Q: What does DFT-r2SCAN give for AsMgSbSr (space group P4/nmm)?
A: The density is 4.69 g/cm³, the energy above competing phases is 54 meV/atom, the cohesive energy is 3.20 eV/atom and the states at Fermi level is 0.16 per eV per atom.